First-principles data

compound	space group	functional	result
Pd9ZnAl2	P4/mmm	r²SCAN	Im ε$_{inter}$ at ħω = 0.5 eV 53; Im ε$_{inter}$ at ħω = 0.75 eV 37; Im ε$_{inter}$ at ħω = 1 eV 29; Im ε$_{inter}$ at ħω = 1.25 eV 21; Im ε$_{inter}$ at ħω = 1.5 eV 21; Im ε$_{inter}$ at ħω = 2 eV 30
Ca$_3$Ga$_9$Pd$_2$	Immm, no. 71	r²SCAN	reflectance at 450 nm 58 %; reflectance at 550 nm 61 %; reflectance at 633 nm 63 %; reflectance at 650 nm 63 %